Simulation summary

[HSE06@PBE] InSbSe2Te, sheet, biaxial in-plane strain ε = +0.5% (remark: doubtful): ionization potential = 5.45 eV
[HSE06@PBE] Ga4SSeTe2, sheet, biaxial in-plane strain ε = +1.2% (remark: doubtful): ionization potential = 5.86 eV
[PBE] InBr (indium monobromide), sheet: ionization potential = 5.05 eV
[LDA] Bi2SeTe2, sheet, biaxial in-plane strain ε = -0.8% (remark: doubtful: the k-points may have missed a band edge, or a crossing of bands): ionization potential = 5.45 eV